{"formula": "GaN", "case": "N interstitial paired with a Fe atom occupying a Ga lattice site, charge 0, Cs symmetry, local vibrational mode: the 4th highest of 4, mostly of atoms other than the defect's N, in a phonon gap", "xc": "r2SCAN", "remark": "its lab check passed, but had no case like this", "isotopic shift in harmonic frequency on replacing the defect's ¹⁴N with ¹⁵N [cm-1]": -1.3, "harmonic isotopic shift on substituting ¹⁵N for ¹⁴N at a site 1.32 Å from the defect's N [cm-1]": -8.8}
{"formula": "zinc-blende GaAs", "sg": "F-43m", "case": "O on As's site next to Sn on Ga's site, charge 0, C3v symmetry, local vibrational mode: the only one, 2-fold degenerate", "xc": "r2SCAN", "change in harmonic vibrational frequency upon ¹⁸O labeling of the ¹⁶O atom of the defect [cm-1]": -21.1}